Compound & Symmetry & Functional & Hole eff. mass (directional harmonic avg.) [mₑ] \\
\hline
Sn2SiGeO8 & Pm & mBJ & 2.056 \\